crystal & space group & system & method & result \\
\hline
Rb2SSe2 & Cmc2_1 & - & r²SCAN+rVV10 & theoretical density 3.69 g/cm³; decomposition energy ΔE_d (compound minus competing phases) 32 meV per atom; cohesive energy of the solid 2.97 eV/atom \\
Al2C3Zr5 & R-3m & - & r²SCAN & theoretical density 5.48 g/cm³; decomposition energy ΔE_d (compound minus competing phases) 30 meV per atom; cohesive energy of the solid 6.66 eV/atom; total DOS at the Fermi energy 0.26 per eV per atom \\
Mg2Rh3Ti & Cmmm & - & r²SCAN & theoretical density 7.67 g/cm³; decomposition energy ΔE_d (compound minus competing phases) -17 meV per atom; cohesive energy of the solid 4.83 eV/atom; total DOS at the Fermi energy 0.32 per eV per atom \\
Cu13Ge2 & C2/m & - & r²SCAN & theoretical density 9.02 g/cm³; decomposition energy ΔE_d (compound minus competing phases) 12 meV per atom; cohesive energy of the solid 3.88 eV/atom; total DOS at the Fermi energy 0.28 per eV per atom \\
Bi5NaO18Ta4 & Cm & - & r²SCAN+rVV10 & theoretical density 9.32 g/cm³; decomposition energy ΔE_d (compound minus competing phases) -6 meV per atom; cohesive energy of the solid 5.89 eV/atom \\
Ba2O9P2V & C2/c & - & r²SCAN+U & theoretical density 4.12 g/cm³; decomposition energy ΔE_d (compound minus competing phases) -19 meV per atom \\
Sb2Sn4Zr3 & C2 & - & r²SCAN & theoretical density 8.04 g/cm³; decomposition energy ΔE_d (compound minus competing phases) 20 meV per atom; cohesive energy of the solid 4.40 eV/atom; total DOS at the Fermi energy 0.33 per eV per atom \\
HfPt4Zn3 & I4/mmm & - & r²SCAN & theoretical density 15.77 g/cm³; decomposition energy ΔE_d (compound minus competing phases) 113 meV per atom; cohesive energy of the solid 4.88 eV/atom; total DOS at the Fermi energy 0.45 per eV per atom \\
CuDyGe & P6_3mc & - & r²SCAN & theoretical density 8.84 g/cm³; decomposition energy ΔE_d (compound minus competing phases) -59 meV per atom; total DOS at the Fermi energy 0.15 per eV per atom \\
GeK2Pt2 & C2/c & spin-paired calculation & optB86b-vdW & theoretical density 7.41 g/cm³; total DOS at the Fermi energy 0.272 per eV per atom \\
Al24AsO48Se3Sr16 & F-43m & - & r²SCAN & theoretical density 3.20 g/cm³; decomposition energy ΔE_d (compound minus competing phases) 15 meV per atom; cohesive energy of the solid 6.05 eV/atom; total DOS at the Fermi energy 0.17 per eV per atom \\
Cl3LiNa2 & P-3m1 & - & r²SCAN & theoretical density 2.18 g/cm³; decomposition energy ΔE_d (compound minus competing phases) 13 meV per atom; cohesive energy of the solid 3.35 eV/atom \\